{"formula": "silver copper aluminum sulfide (AgCuAl2S4)", "sg": "I-4, #82", "xc": "HSE06", "ΔH_f [eV per atom]": -0.9}
{"formula": "scandium nickel silicide (ScNiSi)", "sg": "Pnma, #62", "xc": "r²SCAN+DMFT at 600 K with a fixed double counting, paramagnetic, with an assumed rate for phonons", "remark": "with mostly assumed scattering", "DMFT resistivity at 600 K [μΩ·cm]": 58, "DMFT Seebeck coefficient at 600 K [μV K⁻¹]": -0.7}
{"formula": "titanium silicide (Ti3Si)", "sg": "P63/mmc, #194", "xc": "G₀W₀@r²SCAN", "excited-electron lifetime at 2 eV from one-shot GW [fs]": 3.4, "inelastic mean free path (IMFP) of 2 eV electrons from G₀W₀ [nm]": 0.8, "inelastic mean free path (IMFP) of 5 eV electrons from G₀W₀ [nm]": 0.3, "G0W0 hole lifetime at 2 eV [fs]": 3.2, "hole λ_inel (2 eV, G₀W₀) [nm]": 0.8}
{"formula": "CdGa4Sb4S", "sg": "R3m", "xc": "HSE06", "calculated bandgap [eV]": 0.7}
{"formula": "ScCoGa3 intermetallic", "sg": "Pnma, #62", "xc": "r2SCAN", "bulk modulus B [GPa]": 107}
{"formula": "lanthanum magnesium nitride (La3MgN)", "sg": "Pm-3m, #221", "case": "(211)-oriented surface", "xc": "PBEsol", "WF [eV]": 2.6}
{"formula": "ZrTe5", "sg": "Cmcm", "xc": "r²SCAN+D4", "average volume per atom [A^3/atom]": 34}
{"formula": "titanium zinc nitride (Ti4ZnN2)", "sg": "Cmcm, #63", "xc": "r2SCAN", "λ_ep⟨(ħω)²⟩ with the r²SCAN functional [meV²]": 325, "r2SCAN logarithmically averaged phonon energy ħω_log [meV]": 30.0}